First-principles data

At the DFT (PBEsol) level, CuZn3Te4 (space group P-43m) shows a ΔHf of -0.3 eV atom⁻¹.
According to DFT (PBEsol), Hg5S2SeTe2 (space group R3m) has a ΔHf of -0.1 eV atom⁻¹.
At the hybrid DFT (HSE06) level, W2Nb3C5 (space group P-6m2) (remark: doubtful: it includes the strain energy of another functional's geometry) shows a ΔHf of -0.2 eV atom⁻¹.
According to hybrid DFT (HSE06), TlNaTeBr4Cl2 (space group C2) has a ΔHf of -0.9 eV atom⁻¹.
According to AM05, Cd2HgSe2Te (space group Cm) (remark: doubtful: it includes the strain energy of another functional's geometry) has a ΔHf of -0.4 eV atom⁻¹.
At the hybrid DFT (HSE06) level, Sr2IrGaN (space group P4/mmm) (remark: doubtful: it includes the strain energy of another functional's geometry) shows a ΔHf of -0.4 eV atom⁻¹.
At the hybrid DFT (HSE06) level, Zr3Sc3Ru2Au4 (space group I4/mmm) shows a ΔHf of -0.7 eV atom⁻¹.
According to PET-OMAD-S (machine-learned potential), IrAl5 (space group Pmmm) has a ΔHf of -0.3 eV atom⁻¹.
At the r2SCAN+D4 level, K3RbBr4 (space group Cmmm) shows a ΔHf of -2.1 eV atom⁻¹.
According to LAK, Mo3Cr5 (space group P4/mmm) (remark: doubtful: it includes the strain energy of another functional's geometry) has a ΔHf of 0.5 eV atom⁻¹.
At the MACE-MPA-0 (machine-learned potential) level, V2TiMoSi4 (space group Pm) shows a ΔHf of -0.5 eV atom⁻¹.
At the DFT (r2SCAN) level, Ca8N2Sb2TeSe (space group Amm2) shows a ΔHf of -1.5 eV atom⁻¹.